Calculated properties

formula  case  functional  remark  isotropic ¹¹⁵In HFCC [MHz]  smallest-magnitude principal value of the ¹¹⁵In hyperfine tensor [MHz]  ¹¹⁵In HFCC (intermediate-magnitude principal component) [MHz]  ¹¹⁵In A-tensor principal value (largest by absolute value) [MHz]
melt-quenched amorphous InGaZnO4 (quench rate 3 K/ps)  In atom (neighbours O at 2.05, 2.14, 2.15, 2.15 and 2.31 Å; nearest metal Zn at 2.97 Å; 2.11 Å from the defect) with the most spin in its sphere at an O vacancy holding one H (charge 0; as H on metal; the missing O was bonded to 3 In; nearest metals In at 2.1 Å, In at 2.1 Å, In at 2.2 Å, Zn at 2.9 Å and Ga at 3.5 Å)  r2SCAN meta-GGA  not checked against measurements; a learned potential made the glass; it may ionize in a larger cell; this method's Ga and In couplings were 30 to 70% too small in two measured radicals; the isotropic part lacks core polarization; this form is never the stable one in HSE06  1143  1098  1100  1230